DFT results

r2SCAN+rVV10 run on monoclinic Sc2HI3 (C2/m, no. 12) finished: magnetization M = 0.00 μ_B/atom
r2SCAN+rVV10 shifted to the HSE06 gap run on monoclinic KRbGeSe2S (C2/m, no. 12) finished: zero-frequency electronic refractive index = 2.08, high-frequency dielectric constant = 4.33, index of refraction at 589 nm = 2.19, optical anisotropy Δn in the long-wavelength limit = 0.106, birefringence (λ = 589 nm) = 0.110, direct absorption onset at α = 1 μm⁻¹ = 2.99 eV
r2SCAN+rVV10 run on monoclinic SnLa4SeS2 (P2/m, no. 10) finished: mean atoms-in-molecules (AIM) basin volume for La = 23.6 Å3, mean atoms-in-molecules (AIM) basin volume for Sn = 40.9 Å3, mean atoms-in-molecules (AIM) basin volume for Se = 33.6 Å3, mean atoms-in-molecules (AIM) basin volume for S = 29.5 Å3
r²SCAN run on hexagonal Ti6Sb2S (P-62m, no. 189) finished: electron occupation of the 3p subshell per sulfur atom = 4.4, centroid of the occupied S 3p PDOS (EF = 0) = -6.57 eV
r2SCAN+U+rVV10 run on CrPaCl6 (C2/m) finished: E_f = -1.84 eV per atom
HSE06 run on orthorhombic rubidium plutonium chloride (RbPu2Cl7) (Cmmm, no. 65) finished: theoretical energy gap = 3.44 eV
r2SCAN+rVV10 run on tetragonal cesium indium tin bromide (CsInSnBr4) (I4mm, no. 107) finished: energy above the convex hull = 113 meV/atom, E_coh per atom = 2.93 eV per atom, mass density = 4.05 g/cm3, formation energy per atom including spin-orbit coupling = -1.095 eV per atom
r²SCAN run on trigonal yttrium copper tin germanide (Y2Cu2SnGe) (P3m1, no. 156) finished: K0 = 90 GPa
r²SCAN run on orthorhombic yttrium copper oxide (Y2CuO4) (Cmce, no. 64) finished: effective hole mass along the crystallographic c axis = 0.46 m_0, m*h,b = 0.50 m_0
r²SCAN run on Mg2Au2SbAs (Pm) finished: resistivity × MFP, worst axis = 60.5 ×10⁻¹⁶ Ω m²
r²SCAN run on K2Na(NH2)3 (P42/m) finished: density of states effective mass for electrons = 0.49 m_0, NC (300 K) = 8.5e+18 per cm³, energy separation to the next conduction band = 1.00 eV, mh* = 15 m_0, density of states effective mass of holes = 12 m_0, effective density of states for holes at T = 300 K = 1e+21 per cm³
r2SCAN+rVV10 run on SrBiSb (P21/m) finished: K0 = 35 GPa